Calculated properties

## Hf at the Mo(110)/TaN(0001) coincidence interface with Ta-terminated WC-type TaN, interfacial solute density of one atom per 1.05 nm², 15:14 surface cells in coincidence at 0.4°, TaN side strained by 1.4% and -0.7%
r²SCAN results
remark: not checked against measurements; an idealized interface, with no sites tried inside the TaN; the host has moments that may be an artifact
solute segregation energy to the free TaN fracture surface relative to a substitutional site in bulk Mo (negative if bound): 0.56 eV

## hafnium at the coincidence-lattice interface of molybdenum (110) with the nitrogen-terminated (111) face of TiN, interfacial solute density of one atom per 0.98 nm², 14:13 surface cells in coincidence at 0.8°, TiN side strained by 0.2% and -2.7%
r²SCAN results
remark: not checked against measurements; an idealized interface, with no sites tried inside the TiN; the fracture surfaces are metastable
fracture-surface segregation energy of a solute in Mo, from a bulk substitutional site to the Mo fracture surface, negative if bound: -0.95 eV

## Zn impurity at the coincidence interface of (110)-oriented Mo and (0001)-oriented Ru, one solute atom per 1.05 nm², with Ru strained 3% and 0.9% to fit a 15:16 surface-cell match at 24.7° rotation
r²SCAN results
remark: not checked against measurements; an idealized interface, with no sites tried inside the Ru
fracture-surface segregation energy of a solute in Mo, from a bulk substitutional site to the Mo fracture surface, negative if bound: -1.03 eV

## Hf segregant at the coincidence interface between Mo(110) and β-Si3N4(0001), interfacial solute density of one atom per 1.05 nm², 15:2 surface cells in coincidence at 19.5°, Si3N4 side strained by 3.6% and 1.5%
r²SCAN results
remark: not checked against measurements; an idealized interface, with no sites tried inside the Si3N4; the fracture surfaces are metastable
fracture-surface segregation energy of a solute in Mo, from a bulk substitutional site to the Mo fracture surface, negative if bound: -0.77 eV